Computed values

BiSbTe3 [P2/m], Al on Bi's site, an ordered alloy by r2SCAN+rVV10 => Bader charge of the Al atom in charge state 0 1.86 e
fluorinated anatase TiO2(101), with 10.3 F per nm², reaction TiI2* + 2 F* → Ti vacancy + TiF2I2(g) at a top Ti atom (originally bonded to 4 O and 2 F), 1.16 nm² cell by rev-vdW-DF2//r2SCAN+rVV10 (remark: not checked against measurements; a state may be metastable) => energy cost of releasing the etch product from the surface into the gas phase 2.71 eV
palladium [Fm-3m], F at a vacancy trap site, vacancies in thermal equilibrium, F2 partial pressure of 1 bar, neglecting compound formation by r²SCAN (remark: not checked against measurements; run without spin, though r2SCAN would give the crystal moments; beyond the dilute limit, so only a formal value) => base-10 logarithm of the solid solubility of fluorine at 100 °C in atoms per matrix atom -0.2, base-10 logarithm of the solid solubility of fluorine at 400 °C in atoms per matrix atom -0.9, base-10 logarithm of the solid solubility of fluorine at 800 °C in atoms per matrix atom -1.2
neutral complex [MoO(H3SiO4)(OH)2(H2O)2] in water, distorted octahedral, doublet, ligand bound by 1 O, protonated at O ×3; ligand, in any protonation state: silicate by B3LYP-D4/C-PCM with no outer waters => highest ν_harm 3833 cm⁻¹
4H-SiC [P63mc], Mg on Si's site next to Si on C's site, 4H polytype, charge +3, spin 1/2, on the quasi-cubic site of C and the quasi-cubic site of Si, about Cs symmetry, nucleus: Mg with 3 C at 2.15 to 2.52 Å and 3 Si at 2.37 to 2.39 Å, part of the defect, 2.37 Å from the atom with the most spin by DD-PBE0 on HSE06 geometries (remark: the sign means little, as η is near 1) => ²⁵Mg quadrupolar coupling constant C_Q -16.6 MHz
Zn2SnO4 [P4122], Ba on Zn's site, on the 4c site with 4 O neighbours at a mean 1.99 Å by r²SCAN => Bader charge of the Ba atom in charge state 0 1.56 e
wurtzite indium(III) nitride, Si-for-In substitution, +1 charge state, excluding phonon scattering by free carriers, isotropic average by PBEsol (partly with r2SCAN force constants) + T-matrix and Boltzmann transport (remark: the same calculation in r2SCAN missed its lab check on dopants that give free carriers; the defect's scattering is probably a little low; the host's gap nearly or wholly closes in this functional) => k_L (300 K, defect conc. 1e17 cm⁻³) 112 W/m-K, lattice thermal conductivity (LTC) with 1 × 10^18 defects/cm^3 at room temperature 110 W/m-K, κ_lat(300 K) at a defect concentration of 1×10¹⁹ cm⁻³ 96.1 W/m-K, phononic thermal conductivity at room temperature with 1 × 10²⁰ defects per cubic centimeter 58.4 W/m-K, k_L (300 K, defect conc. 1e21 cm⁻³) 22.0 W/m-K
monoclinic HfO2 [P21/c], Zr on Hf's site next to interstitial O, charge +1, spin 1/2, about C1 symmetry, nucleus: Hf with 8 O at 2.04 to 2.78 Å, 2.78 Å from the atom with the most spin by DD-PBE0 on HSE06 geometries (remark: this charge is never the stable one; the isotropic part lacks core polarization) => A_iso(¹⁷⁷Hf) 4.90 MHz, dipolar ¹⁷⁷Hf hyperfine coupling constant T (A∥ = a_iso + 2T) 1.85 MHz
Si(100)-(2×1), with one H on each dimer atom, after adsorbing 3.4 HF per nm², 1.18 nm² cell by HSE06//r2SCAN+rVV10 (remark: a rebuilt layer, which a real surface needn't reach; r2SCAN+rVV10 missed its lab check on level shifts) => highest occupied energy level in the top half of the slab with respect to vacuum -6.11 eV, lowest unoccupied eigenvalue of the upper half of the slab, aligned to the vacuum level -4.07 eV
gas-phase formation of SiHCl2SCH3 and H2 from SiH2Cl2 and CH3SH by protonolysis by transition-state theory with Eckart tunneling on PBE0-D3(BJ)//ωB97X-D3(BJ) (remark: the same calculation in ωB97M-V missed its lab check on rates) => log₁₀[k_∞(100 °C)/(cm³ molec⁻¹ s⁻¹)] -35.2, log₁₀[k_∞(200 °C)/(cm³ molec⁻¹ s⁻¹)] -30.9, log₁₀[k_∞(300 °C)/(cm³ molec⁻¹ s⁻¹)] -28.0, log₁₀[k_∞(400 °C)/(cm³ molec⁻¹ s⁻¹)] -26.0
Al3Ru2 [I4/mmm], site-exchange disorder, S = 0.90, where S = 1 is full order and S = 0 a random alloy, magnetic moments started ferromagnetic by r2SCAN on PBEsol geometries (remark: some moments ended antiparallel, which may not be the lowest order; this functional tends to overestimate metals' moments; relaxed without spin) => mean absolute value of the on-site magnetic moments m_i 0.02 μ_B, max. abs. site magnetic moment 1.58 μ_B
the aqueous cleavage of the Si-O bond of Si(OSiH3)2(O⁻)-OSiH3 (a cluster model of SiO2 in an alkali) by F⁻, 3 further explicit waters, etchant at 1 mol/L, associative path by PBE0-D3(BJ)/SMD//B3LYP-D4 (remark: this method missed its lab check; the change with temperature is unreliable; a structure keeps a stray imaginary mode; continuum solvation is poor at so high a charge) => log10(k_Eyring/s⁻¹) per bond at 80 °C with 1 mol/L etchant -0.9
Sb-doped 2H-MoSe2 (P63/mmc) with 2.08% of Se sites substituted (6.7×10²⁰ cm⁻³), layered bulk crystal, periodic neutral dopants, pristine r2SCAN+rVV10 cell, no SOC by r2SCAN on r2SCAN+rVV10 geometries (remark: the same calculation in HSE06 missed its lab check) => optical effective mass of the undoped host at the same hole concentration in the rigid-band approximation 1.00 mₑ, bare plasma frequency ω_p of the pristine host under rigid-band p-type doping to the same carrier density 0.963 eV
cyclo-CH(SiI3)CHCHCHCH adsorbed on the Co/Si-terminated CoSi2(110) surface by detailed balance with unit sticking on optB88-vdW//rev-vdW-DF2 (remark: the same calculation in rev-vdW-DF2 missed its lab check on binding energies) => log10(k_d/s⁻¹) for desorption at 200 °C 2.9, log10(k_d/s⁻¹) for desorption at 300 °C 5.9, log10(k_d/s⁻¹) for desorption at 400 °C 8.1
H-decorated V_Ga near the As-terminated interface of Al2O3 on In0.5Ga0.5As(001), d = 5.4 Å into In0.5Ga0.5As, interface 1: upper As-term. In0.5Ga0.5As(001)/Al2O3 by HISS (remark: one site in one model; the defect moves or rebonds away from this site; includes a wider rearrangement of the stack; not checked against measurements) => energy required to remove the H atom to a free neutral atom at fixed defect charge +2 2.55 eV, energy required to remove the H atom to a free neutral atom at fixed defect charge +1 2.00 eV, energy required to remove the H atom to a free neutral atom at fixed defect charge 0 2.79 eV, hydrogen binding energy referenced to the free atom (Fermi energy at the In0.5Ga0.5As valence-band maximum, positive if favourable) 2.25 eV
the aqueous cleavage of the Si-Ge bond of Si(GeH3)(OH)F-GeH3 (a cluster model of SiGe) by F⁻, 3 further explicit waters, etchant at 1 mol/L, associative path by LC-ωPBE-D3(BJ)/SMD//B3LYP-D4 (remark: this method missed its lab check; in ωB97M-V/SMD it lies below a neighboring minimum, so is no barrier from that side) => first transition-state free energy referenced to the reactants at infinite separation (silicon–fluorine bond formation, 25 °C) 24.6 kJ mol⁻¹
α-cristobalite SiO2 (101) with silanol number α_OH = 4.9 nm⁻² (single silanols), N atom (in a molecule with no bond to the surface; bonded to H and 2 C; accepting an H bond from O) of intact adsorbed HNEt2, surface concentration Γ = 0.61 nm⁻² by HSE06 ΔSCF on r2SCAN+rVV10 geometries (remark: not checked against measurements; at best metastable, as a reacted form is lower) => core-level N 1s binding-energy shift (relative to N bonded to H and 2 C in gaseous HNEt2) 0.77 eV
surface reaction AlClI2* → AlI2* + Cl* over η2-CuAl(001) (Al/Cu termination, b < c < a setting) by rev-vdW-DF2 (remark: this method puts whole depositions too far uphill) => reaction energy for separately adsorbed reactants and products 0.06 eV
diffusion of the pair of substitutional Ge and a vacancy on Al sites along the coincidence interface of Al3Sc(111) with O-terminated α-quartz SiO2(0001), 3:4 lattice match, 30° rotation, strains of 1.7% and 1.7% in SiO2 by GGA-PBEsol (remark: the same calculation in r2SCAN missed its lab check; an idealized interface; a lower structure may exist) => migration energy along [10-1] 2.19 eV, migration energy along [-12-1] 2.19 eV, migration barrier along the easiest direction, referenced to bulk 1.04 eV, migration barrier in the easiest direction minus the bulk's, plus the segregation energy -0.89 eV
otherwise clean InAs(110), reaction H* + H* → H2(g) (recombinative desorption) at two top atoms that face each other across a trough (In-H and As-H), 1.57 nm² cell by r2SCAN+rVV10 => q_B(reacting In, TS) 0.84 e, q_B(reacting As, TS) -0.58 e
gaseous HNsBu2, name: di-sec-butylamine by G0W0@ωB97X-D3(BJ)//ωB97X-D3(BJ) => E_B of occupied level 7 (numbered from the HOMO, degenerate levels grouped) 12.5 eV, E_B of occupied level 8 (numbered from the HOMO, degenerate levels grouped) 12.9 eV, E_B of occupied level 9 (numbered from the HOMO, degenerate levels grouped) 13.2 eV, E_B of occupied level 10 (numbered from the HOMO, degenerate levels grouped) 13.6 eV, E_B of occupied level 11 (numbered from the HOMO, degenerate levels grouped) 14.4 eV, E_B of occupied level 12 (numbered from the HOMO, degenerate levels grouped) 14.7 eV
gas-phase oxidative addition Ir(C2H4)(acac) + SiH2Cl2 -> IrH(SiHCl2)(C2H4)(acac) (acac = acetylacetonate), acac: acetylacetonate by ωB97X-D3(BJ) => S(products) − S(reactants) at 298 K and 1 bar -184.4 J/(mol K), zero-point energy difference (products minus reactants) 9.1 kJ mol⁻¹
O-deficient, La-doped monoclinic HfO2 (P21/c), 12.5% of cation sites holding La and 3.12% of O sites empty for charge neutrality, in-plane lattice fixed to the polar phase's (001) plane at +2% biaxial strain, most stable orientation of this phase, one Hf28La4O62 special quasirandom structure by r2SCAN+rVV10 => mean Z* of La 4.26 e, mean Z* of Hf 5.09 e, mean Z* of O -2.57 e
beta-gallia [C2/m], pair made of an In-for-Ga substitution and a Mg-for-Ga substitution, charge +1, spin 1, on the Ga site with 6 O at a mean 2.00 Å and the Ga site with 6 O at a mean 2.00 Å, about C1 symmetry, nucleus: In with 6 O at 2.07 to 2.20 Å, part of the defect, 3.66 Å from the atom with the most spin by r2SCAN on HSE06 geometries => indium-115 quadrupole coupling constant eQV_zz/h 112 MHz, spin density integrated over the atom's Voronoi cell 0.000 electrons